Calculated properties

With vdW-DF-cx, we obtain for a neutral vacant iridium site in trigonal SrLaIr (space group P3m1) (27-atom cell) a D(E) averaged from about 0.4 eV below to about 0.4 eV above EF of 0.593 states/eV per atom.